Simulation summary

Task: estimate the r2SCAN, against HSE06's band edges result for the point defect Vac_{O} in Ga3O3N in R-3m.
Answer: oxygen-vacancy donor ionization energy (E_C − E_D) 1.37 eV and ionisation energy of the defect's deepest level with respect to the closer band edge 1.37 eV

Task: estimate the r2SCAN, against HSE06's band edges result for the point defect Vac_{O} in MgGaAlO4 in P4122.
Answer: oxygen-vacancy donor ionization energy (E_C − E_D) 2.49 eV and ionisation energy of the defect's deepest level with respect to the closer band edge 2.74 eV

Q: What does r2SCAN, against HSE06's band edges give for the point defect Vac_{O} in lutetium aluminum garnet (Lu3Al5O12)?
A: The oxygen-vacancy donor ionization energy (E_C − E_D) is 2.70 eV and the ionisation energy of the defect's deepest level with respect to the closer band edge is 3.10 eV.

Task: estimate the r2SCAN, against HSE06's band edges result for O vacancy in SnTa2O6 in C2/c.
Answer: oxygen-vacancy donor ionization energy (E_C − E_D) 1.17 eV and ionisation energy of the defect's deepest level with respect to the closer band edge 1.24 eV

Q: What does r2SCAN, against HSE06's band edges give for O vacancy in KSmO2 in R-3m (remark: 4f levels left out)?
A: The oxygen-vacancy donor ionization energy (E_C − E_D) is 1.04 eV and the ionisation energy of the defect's deepest level with respect to the closer band edge is 2.61 eV.

Q: What does r2SCAN, against HSE06's band edges give for O vacancy in Pb4Zr3TiO12 in I4mm?
A: The oxygen-vacancy donor ionization energy (E_C − E_D) is 0.61 eV and the ionisation energy of the defect's deepest level with respect to the closer band edge is 0.61 eV.

Q: What does r2SCAN, against HSE06's band edges give for the point defect Vac_{O} in Li3ScO3 in R-3?
A: The oxygen-vacancy donor ionization energy (E_C − E_D) is 2.45 eV, the ionisation energy of the defect's deepest level with respect to the closer band edge is 2.81 eV and the acceptor CTL w.r.t. VBM is 5.84 eV.

Q: What does r2SCAN, against HSE06's band edges give for the point defect Vac_{O} in thortveitite-type Sc2Ge2O7 in C2/m?
A: The oxygen-vacancy donor ionization energy (E_C − E_D) is 3.46 eV, the ionisation energy of the defect's deepest level with respect to the closer band edge is 2.88 eV and the acceptor CTL w.r.t. VBM is 5.09 eV.

Task: estimate the r2SCAN, against HSE06's band edges result for O vacancy in scheelite-type ScVO4 in I41/a.
Answer: oxygen-vacancy donor ionization energy (E_C − E_D) 0.31 eV and ionisation energy of the defect's deepest level with respect to the closer band edge 1.08 eV